crystal  symmetry  method  formation enthalpy [eV atom⁻¹]
ZnCd4SSe4  Imm2  r2SCAN meta-GGA  -0.78